NaLi3Ge8N12 [Cm, #8] | PBEsol0 (remark: doubtful: it includes the strain energy of another functional's geometry) | energy of mixing from LiGe2N3 and NaGe2N3 in the Cmc21 structure: 11.71 meV/atom